First-principles data

[ωB97M-V//ωB97X-D3(BJ)] gas-phase dissociation Cr(acac)3⁻ → Cr(acac)2⁻ + acac, acac: acetylacetonato (remark: not checked against measurements; a ground state's spin is unsure; spin-contaminated): dissociation energy at 0 K = 3.57 eV
[ωB97M-V//ωB97X-D3(BJ)] gas-phase reaction TaClBr3⁻ → TaBr3 + Cl⁻ (remark: not checked against measurements; a ground state's spin is unsure): dissociation energy at 0 K = 3.03 eV